Computed values

sX-LDA gives Sb substituting for Hf (next to 6 S) in a sheet of Hf2TiS5Se (25% Sb) (remark: doubtful: the k-mesh, or the interpolation on it, may be too coarse) an electron work function of 6.26 eV.
hybrid DFT (HSE06) predicts that a (10$\bar{1}$0)-oriented film of Sc$_2$MgB$_6$ (t$_{film}$ ≈ 14 Å, surface ∥ parent {11-20}_hex, Zr replacing the outermost Sc) has an electron work function of 3.85 eV.
DFT-PBEsol gives trigonal Rh$_2$Ir$_7$(0001) surface (P$\bar{3}$1m) (13.2-Å-thick slab) an electron work function of 5.61 eV.
r2SCAN+rVV10 predicts that the (110) surface of RuRh2NiAl4 (P4mm) (8.4 Å film) has an electron work function of 4.90 eV.
r2SCAN+SOC gives tetragonal PtMo(101) surface (P4/mmm) (4.5-Å-thick slab) an electron work function of 5.05 eV.
MS0 predicts that a 2D sheet of tetragonal Hf$_3$Se$_2$ (I4/mmm) (N = 2 layers) (remark: doubtful) has an electron work function of 3.89 eV.
hybrid DFT (HSE06) gives tetragonal NiRh$_3$(100) surface (I4/mmm) (7.4-Å-thick slab) (remark: doubtful) an electron work function of 4.91 eV.
DFT-PBEsol gives a neutral Ni vacancy in a sheet of IrNi3Se8 (36-atom cell) an electron work function of 5.07 eV.
DFT (r2SCAN) predicts that rhombohedral InHfSe$_2$(11$\bar{2}$0) surface (R3m) (3.6-Å-thick slab) (remark: doubtful) has an electron work function of 4.14 eV.
rev-vdW-DF2 predicts that tetragonal AlFe$_2$Cr(110) surface (P4/mmm) (3.9-Å-thick slab) (remark: doubtful) has an electron work function of 4.82 eV.
DFT (r2SCAN) gives a sheet of NbW2S3Te3 (Cm) (1 layer) (remark: doubtful) an electron work function of 4.99 eV.
DFT (r2SCAN) predicts that rhombohedral Y$_2$SiSe(11$\bar{2}$0) surface (R$\bar{3}$m) (6.1-Å-thick slab) has an electron work function of 3.65 eV.